With MACE-MPA-0 (machine-learned potential), we obtain for monoclinic Ba2BiTaO6 (+3% (010) biaxial strain) a volume of 17 Å³ per atom. With LDA, we obtain for titanium germanide (Ti5Ge) (P-62m) a density of states within about 0.2 eV of the Fermi level of 1.199 states/eV per atom. Calculations on Mn5S6 (P-31c) with PBEsol+DMFT (remark: not the ground state) yield a largest lasting moment of a d shell in the paramagnet of 2.786 μB and a largest instantaneous moment of a d shell of 3.147 μB. With LDA, we obtain for U2Rh2Sn (P4/mbm) (+4.5% biaxial strain in the (001) plane) a magnetic moment of 0.4 μB per atom. With SG4, we obtain for the Ag-Al compound Ag7Al (Fm-3m) (remark: without LO-TO splitting) a highest zone-center phonon of 203 cm⁻¹. With r²SCAN, we obtain for Mn6B2Si (Immm) (-0.8% (100) biaxial strain) a theoretical band gap of 0.0 eV. Calculations on Cs4CdAs2 (R-3m) with BLYP+D3(BJ) yield a hole mass (harmonic mean over directions) of 1.170 m_e, a shear modulus (Hill average) of 5.58 GPa, a Young's modulus (Hill average) of 14.87 GPa, an elastic constant C11 of 23.96 GPa and an elastic constant C12 of 11.10 GPa. With MN12-SX, we obtain for lanthanum nickel copper silicide (La2NiCuSi4) (Amm2) a theoretical band gap of 0.0 eV. Calculations on Ga4AlPN6 (R3) (on the lattice of Ga4AlBN6) with r2SCAN+rVV10 yield an electron effective mass of 0.80 electron masses. With BEEF-vdW, we obtain for Pb2CaNSb (P4/mmm) a density of states within about 0.2 eV of the Fermi level of 0.349 states/eV per atom. Calculations on SnCd5Se3TeS2 (Cm) with TASK yield a theoretical band gap of 0.3 eV. With TASK, we obtain for C6H14P4O4Te2 (P-1) (+2.4% (001) biaxial strain) a theoretical smallest direct gap of 0.962 eV. With SCAN, we obtain for Ag4In3Sn2Sb (P3m1) a theoretical band gap of 0.0 eV. With r²SCAN, we obtain for ZrSnO4 (Pmm2) a formation energy of -2.8 eV per atom. Calculations on K2BaSiSe4 (I-42m) with LDA yield an electron effective mass of 0.27 electron masses. With HSE06, we obtain for CuGa2PS2 (I-4m2) an electron effective mass of 0.20 electron masses.